First-principles data

Calculations on an O atom (bonded to 1 Ga and 2 Zn; 3.03 Å from the defect) at an O vacancy holding one H (charge -1; as H on metal; the missing O was bonded to 1 In and 2 Zn; nearest metals Zn at 1.2 Å, In at 1.9 Å, Zn at 2.1 Å, Ga at 3.1 Å and Zn at 3.7 Å) in a-InGaZnO4 at a low density of 5.53 g/cm³ with r²SCAN (remark: not checked against measurements; a learned potential made the glass; metals trap two of the electrons, and in HSE06 such forms are almost never as stable as charge +1; includes a lasting rearrangement of the glass; without the cell's charged background, about 0.2 eV higher per unit of positive charge; with the core hole its sign may differ) yield an initial-state O 1s core-level shift (CLS) from the mean O binding energy in the defect-free film of -0.19 eV and an O 1s BE shift (initial state only, same atom, defective minus pristine) of 0.33 eV.
With r²SCAN, we obtain for P-doped SiGe (F-43m, 2.2×10²⁰ cm⁻³, 0.926% of Si sites substituted) (ordered alloy, periodically repeated neutral dopants, lattice constants fixed at the undoped r2SCAN values, no SOC) (remark: not checked against measurements) a Fermi level relative to the conduction band minimum of 0.101 eV.
Calculations on MoCl5(ads) → MoCl4(ads) + Cl(ads) on Mo(110) at an O precoverage of 6.2 nm⁻² (supercell area of 1.12 nm²) with r2SCAN+rVV10//rev-vdW-DF2 (remark: the same calculation in rev-vdW-DF2 missed its lab check on clean surfaces' barriers; the saddle has no imaginary mode on a rigid slab; the layer rearranges into a higher form than its reference, and a lower one may exist) yield an E_TS relative to the gas-phase reactant of -5.79 eV.
Calculations on the gas-phase dissociative ionization e⁻ + AsH(OMe) → As(OMe) + H⁺ + 2 e⁻ with r2SCAN-D4//ωB97X-D3(BJ) (remark: not checked against measurements) yield a thermodynamic energy threshold E_thr at 0 K of 16.44 eV.
With harmonic transition-state theory on rev-vdW-DF2, we obtain for the reaction CN* → C* + N* on Si-terminated CoSi2(111) precovered with 16.1 Si per nm² (supercell area of 1.12 nm²) (remark: this method missed its lab check on clean surfaces' barriers; the surface itself rearranges; the saddle has no imaginary mode on a rigid slab; the products may have a lower form, or attract) a log10 of the reverse rate coefficient in s⁻¹ per surface site at 300 °C, for unit coverages of the reacting species of 8.0.
Calculations on the band of the twist of BH2 bonded to Ge and Si (one mode per cell) at the reacting site after the step BH3(g) → BH2* + H* (at the two atoms of one dimer (bare Si and bare Ge)) on Si(001)-(2×1):H surface (termination intact outside the sites involved) (2.4 nm² surface cell) with rev-vdW-DF2 (remark: the product may have lower forms) yield a harmonic frequency of 668 1/cm.
Calculations on the gas-phase dissociative ionization e⁻ + OCH2CF3 → CF3 + HCHO⁺ + 2 e⁻ (parent molecule: 2,2,2-trifluoroethoxyl radical) with PBE0-D3(BJ)//ωB97X-D3(BJ) (remark: not checked against measurements) yield a thermodynamic energy threshold E_thr at 0 K of 11.60 eV.
Calculations on polar orthorhombic (Pca21) Hf0.5Zr0.5O2 with Ca on 3.12% of the cation sites and compensating vacancies on 1.56% of the O sites ((111) film at -2% biaxial strain, one quasi-random Zr16Hf15CaO63 cell, single domain, axis 1 the long one and 3 along the polarization as counted from fluorite) with r2SCAN+rVV10 (remark: not checked against measurements) yield an elastic constant C44 of 90 GPa, an elastic constant C55 of 92 GPa and an elastic constant C66 of 127 GPa.
With HSE06 (partly with r2SCAN force constants) + T-matrix and Boltzmann transport, we obtain for a Sb-on-Ga substitution (Sb_Ga) in gallium(III) arsenide (GaAs) (neutral defects at 1e20 cm⁻³) (remark: the same calculation in r2SCAN missed its lab check; rough, as its electronic state depends on the k-points; the force constants are rough) a κ_lat at room temperature with boundary scattering (L = 20 nm) of 5.35 W m-1 K-1, a κ_lat at room temperature with boundary scattering (L = 100 nm) of 9.25 W m-1 K-1 and a κ_lat at room temperature with boundary scattering (L = 1000 nm) of 12.6 W m-1 K-1.
Calculations on interstitial O near the interface of SiO2 on Si3N4 (2.4 Å into the amorphous Si3N4 from interface 1, bonded to 2 Si at charge 0, bonded to 2 Si at charge -2, Fermi level at the VBM of amorphous Si3N4, against O2 molecules) with r²SCAN (remark: one site in one model; not checked against measurements) yield a formation energy (q = 0) of -1.88 eV, a formation energy (q = -1) of -0.40 eV and a formation energy (q = -2) of 0.53 eV.
With RPBE, we obtain for hydrogen interstitial at the coincident-site interface joining NiAl(110) to the Ta-terminated WC-type TaN(0001) face (A = 1.51 nm² per solute, coincidence lattice of 13:20 surface meshes, azimuthal rotation 16.1°, TaN strained by 1.5% and -0.6%) (remark: the same calculation in r2SCAN missed its lab check; an idealized interface, with no sites tried inside the TaN; the conductor would break within itself first) an effect of solute on work of separation, per solute atom, Rice-Wang (positive = cohesion-enhancing, negative = embrittling), NiAl-side fracture surface carrying the solute of -0.22 eV.
Calculations on adsorbed SiH3I on Co/Si-terminated CoSi(100) with rev-vdW-DF2 (remark: this method missed its lab check on binding energies; some starts fell apart, so it may be short-lived) yield a ΔG_ads (harmonic approximation, 200 °C, 10 Pa) of -0.77 eV, a ΔG_ads (harmonic approximation, 300 °C, 10 Pa) of -0.51 eV and a ΔG_ads (harmonic approximation, 400 °C, 10 Pa) of -0.26 eV.